[HSE06] monoclinic As₂Se₃, P interstitial defect (remark: a lower state may be missing; a charge may not be stable; this method missed its lab check): transition level above valence band (-1/-3) = 1.79 eV, transition level below conduction band (-1/-3) = 0.27 eV
[r2SCAN+rVV10] interstitial Si inside the layer in free-standing monolayer MoSi2N4 (remark: such values missed their lab check): transition level above valence band (+2/+1) = -0.59 eV, transition level below conduction band (+2/+1) = 2.50 eV, transition level relative to the vacuum level (+2/+1) = -6.07 eV
[r2SCAN] ordered Hf₀.₅Zr₀.₅O₂ (#7), H-Al pair (Hᵢ–Al(Zr)), alloy with ordered site occupancies, energetically preferred defect structure taken separately for each charge (remark: not checked against measurements): transition level above valence band (0/-2) = 3.57 eV, pressure coefficient of the transition level's height above the valence band (0/-2) = 8 meV/GPa, pressure coefficient of the transition level's depth below the conduction band (0/-2) = 5 meV/GPa
[HSE06] MgAl₂O₄ spinel (#227), B incorporated on the O sublattice (remark: the host's gap may be too narrow): transition level above valence band (-2/-3) = 6.77 eV, transition level below conduction band (-2/-3) = 0.41 eV
[r2SCAN+rVV10] H adatom on free-standing monolayer GaSe (remark: the same atoms are lower as another defect; such values missed their lab check): transition level above valence band (+1/-1) = 1.57 eV, transition level below conduction band (+1/-1) = 1.02 eV, transition level relative to the vacuum level (+1/-1) = -4.52 eV
[HSE06] copper ad-atom on a single freestanding sheet of 2H-phase MoSe₂ (remark: such values missed their lab check): transition level above valence band (+1/0) = 1.22 eV, transition level below conduction band (+1/0) = 0.76 eV, transition level relative to the vacuum level (+1/0) = -4.50 eV
[DD-r2SCAN] alpha-Al2O3 (R-3c), Mo on Al's site, in its lowest form at each charge (remark: not checked against measurements): transition level above valence band (+1/0) = 4.30 eV, pressure coefficient of the transition level's height above the valence band (+1/0) = 8 meV/GPa, pressure coefficient of the transition level's depth below the conduction band (+1/0) = 42 meV/GPa
[HSE06] N_O in amorphous In-Ga-Zn-O (In:Ga:Zn = 1:1:2), 3-fold O site, pre-defect distances 1.79/1.85 Å to Ga and 1.94 Å to Zn (remark: a learned potential made the glass; not checked against measurements, and a related check on crystals missed; one site in one model): transition level above valence band (+1/-1) = 1.62 eV
[DD-RSH-CAM] AlAs, W interstitial defect (remark: a lower state may be missing; spin-orbit coupling matters here, and is left out; less sure for a partly filled d or f shell; a charge may not be stable; this method missed its lab check): transition level above valence band (+3/+2) = 0.13 eV, transition level below conduction band (+3/+2) = 2.10 eV
[HSE06] low quartz (SiO₂), F-As pair (F(O)–As(Si)), most stable geometry for each charge state (remark: the pair may not be bound; not checked against measurements): transition level above valence band (+2/0) = 1.65 eV, pressure coefficient of the transition level's height above the valence band (+2/0) = 146 meV/GPa, pressure coefficient of the transition level's depth below the conduction band (+2/0) = -41 meV/GPa
[r2SCAN] cubic Y₂O₃, O self-interstitial, most stable geometry for each charge state (remark: not checked against measurements): transition level above valence band (0/-2) = 1.21 eV, pressure coefficient of the transition level's height above the valence band (0/-2) = 11 meV/GPa, pressure coefficient of the transition level's depth below the conduction band (0/-2) = 16 meV/GPa
[HSE06] alpha-Si₃N₄, Y incorporated on the Si sublattice, at the 6c position, 4 × N at ⟨d⟩ = 1.74 Å (remark: a charge may not be stable; the carriers may be the host's own; the host's gap may be too narrow; not checked against measurements): transition level above valence band (+2/+1) = 0.30 eV, transition level below conduction band (+2/+1) = 5.83 eV, transition level above valence band (+1/0) = 0.36 eV, transition level below conduction band (+1/0) = 5.77 eV
[HSE06] Ni-for-W substitution in a freestanding 2H-phase WSe₂ monolayer (remark: such values missed their lab check): transition level above valence band (+1/0) = 0.21 eV, transition level below conduction band (+1/0) = 1.86 eV, transition level relative to the vacuum level (+1/0) = -5.26 eV, transition level above valence band (0/-1) = 1.18 eV, transition level below conduction band (0/-1) = 0.90 eV, transition level relative to the vacuum level (0/-1) = -4.30 eV
[r2SCAN] 4H-SiC (#186), F-C pair (F(C)–C(Si)), most stable geometry for each charge state (remark: not checked against measurements): transition level above valence band (+1/0) = 1.66 eV, pressure coefficient of the transition level's height above the valence band (+1/0) = 2 meV/GPa, pressure coefficient of the transition level's depth below the conduction band (+1/0) = 0 meV/GPa
[HISS] monoclinic HfO₂ (#14), Mo interstitial defect, total magnetization (μB): 1 for q = +3, 2 for q = +2, metastable minimum for q = +2 (remark: this method missed its lab check): transition level above valence band (+3/+2) = 3.68 eV, transition level below conduction band (+3/+2) = 2.90 eV
[DD-RSH-CAM] YAG (Y₃Al₅O₁₂), P interstitial defect (remark: a lower state may be missing; the host's gap may be too wide; this method missed its lab check): transition level above valence band (+3/+1) = 5.40 eV, transition level below conduction band (+3/+1) = 2.69 eV, transition level above valence band (+1/-1) = 5.58 eV, transition level below conduction band (+1/-1) = 2.51 eV